1. Cu in Fm-3m, Mg-B pair (Mg on Cu's site and interstitial B), 108-site supercell, 2.90 Å apart, sharing 3 host neighbours, B beside 6 Cu: RPBE on rescaled r2SCAN geometries (remark: not checked against measurements; the lone B has another site of nearly the same energy) E_bind (> 0 attractive, < 0 repulsive) 0.164 eV